First-principles data

r²SCAN+rVV10 gives Pd2CuO3 [Cccm] a formation enthalpy of -0.71 eV per atom.
r²SCAN+U predicts that TaCr2Y4SbO14 [C2/m] has a formation enthalpy of -3.19 eV per atom.
r²SCAN+rVV10 predicts that ordered K0.5Na0.5MgHF2 [P4/mmm] has a formation enthalpy of -2.47 eV per atom.
DFT-r2SCAN gives ordered Ba0.5Sr0.5TiO3 [P4/mmm] a formation enthalpy of -3.43 eV per atom.
r²SCAN+rVV10 predicts that NiCo3Ac3BaC8 [P41] has a formation enthalpy of -0.16 eV per atom.
DFT-r2SCAN predicts that LN-type zinc metastannate has a formation enthalpy of -1.74 eV per atom.
rev-vdW-DF2 predicts that As3Cl7 [P-1] has a formation enthalpy of -0.71 eV per atom.
r²SCAN+rVV10 gives Os4TbB4 [P42/n] a formation enthalpy of -0.42 eV per atom.
DFT-r2SCAN predicts that Pb3Ca2O8 [C2/m] has a formation enthalpy of -1.61 eV per atom.
DFT-r2SCAN predicts that Be4AlAsSe4 [R3m] has a formation enthalpy of -0.82 eV per atom.
DFT-r2SCAN predicts that AlCs5O4 [C2/c] has a formation enthalpy of -1.75 eV per atom.
DFT-r2SCAN predicts that Pt8Si3B [Cm] has a formation enthalpy of -0.64 eV per atom.
DFT-r2SCAN gives Th2CO2 [P-3m1] a formation enthalpy of -2.64 eV per atom.
DFT-r2SCAN gives BaSiBr [I-4] a formation enthalpy of -1.40 eV per atom.
r²SCAN+rVV10 predicts that TlPd2Se3 [P-3m1] has a formation enthalpy of -0.44 eV per atom.
r²SCAN+U gives NbFePb2O6 [I4mm] a formation enthalpy of -2.04 eV per atom.
r²SCAN+rVV10 gives Ge2Te3 [C2] (spin-unpolarized) a formation enthalpy of -0.03 eV per atom.
DFT-r2SCAN predicts that Ti4GeB2N2 [P-6m2] has a formation enthalpy of -1.34 eV per atom.
r²SCAN+rVV10 gives GeB4Se4 [I-4] a formation enthalpy of -0.05 eV per atom.
r²SCAN+rVV10 predicts that 1T'''-molybdenum disulfide has a formation enthalpy of -0.80 eV per atom. In the lab, MoS2 (P63/mmc) shows a formation enthalpy of -276 kJ/mol.
r²SCAN+U predicts that SnTi4Cu5Na10O20 [C2/m] has a formation enthalpy of -2.07 eV per atom.
r²SCAN+U+rVV10 gives Co2K2O5 [Cmce] a formation enthalpy of -1.16 eV per atom.
DFT-r2SCAN gives TaMgLaBaN4 [P21/c] a formation enthalpy of -1.35 eV per atom.
DFT-r2SCAN predicts that Be2GeO4 [Pnma] has a formation enthalpy of -2.40 eV per atom.
DFT-r2SCAN predicts that Zr2GaSbO8 [Immm] has a formation enthalpy of -2.71 eV per atom.
DFT-r2SCAN gives Sn5InIr4TiSc4Li5 [I-4] a formation enthalpy of -0.71 eV per atom.
r²SCAN+U gives Cs3Mg3VW3O16 [R3c] a formation enthalpy of -2.49 eV per atom.
DFT-r2SCAN predicts that Zn3Be5Ni6 [P4/mmm] has a formation enthalpy of -0.36 eV per atom.
PBE0 predicts that AlSi3C3N [P3m1] has a formation enthalpy of -0.56 eV per atom.
DFT-r2SCAN gives ZrVB2O6 [R-3] a formation enthalpy of -2.86 eV per atom.
DFT-r2SCAN gives Hf4Zn4Cd2Ba7O21 [Cm] a formation enthalpy of -2.76 eV per atom.
DFT-r2SCAN gives GaCoMo [F-43m] a formation enthalpy of -0.08 eV per atom.